Simulation summary

| compound | case | method | remark | segregation energy relative to a substitutional site in bulk Cu (negative = favorable segregation) [eV] |
|---|---|---|---|---|
| Zn at the Σ27 (115)[1-10] symmetric tilt grain boundary in fcc Cu | substituting for Cu 2.6 Å from the boundary plane, one solute atom per 1.00 nm² | r2SCAN | this method missed its lab check | -0.01 |
| Ca impurity at the coincidence-matched Cu(111)/Ta(110) (bcc) heterointerface | replacing the most compressed Cu, coverage one solute atom per 0.78 nm², 14:10 matching of surface cells, rotation 10.2°, Ta strain 3.1% and -2.7% | r2SCAN | not checked against measurements; an idealized interface, with no sites tried inside the Ta | 0.19 |